With GGA-PBEsol, we obtain for a (100) slab of CsNaHgTe2 [I-4m2, #119] (7.1 Å thick film) a VBM depth below vacuum of 3.9 eV.

Calculations on a (100) slab of tetragonal HfO2 (5.3 Å thick film) with GGA-PBEsol (remark: doubtful: the cell's symmetry or starting geometry may have kept it from a lower structure) yield a VBM depth below vacuum of 4.6 eV.

Calculations on a (001) slab of ordered Ga0.5Al0.5P [P2/m, #10] (6.5 Å thick film) with GGA-PBEsol yield a VBM depth below vacuum of 5.6 eV.

With r²SCAN, we obtain for a (100) slab of Cd3Zn2SeTe4 [I-4m2, #119] (6.6 Å thick film) a VBM depth below vacuum of 5.4 eV.